Simulation summary

Within r²SCAN, La15GdO24 in C2 (at 300 K) is found to have a phononic part of the thermal conductivity for heat flow along the crystallographic a axis of 5.7 W/m·K, a κ_ph ∥ b of 6.2 W/m·K and a lattice thermal conductivity along the c axis of 6.0 W/m·K.

calcium indium sulfide in #66 was studied in r²SCAN, where its square root of the per-axis mean-square displacement (MSD) of Ca at 298 K equals 0.134 Å, its square root of the per-axis mean-square displacement (MSD) of In at 298 K equals 0.116 Å and its square root of the per-axis mean-square displacement (MSD) of S at 298 K equals 0.114 Å.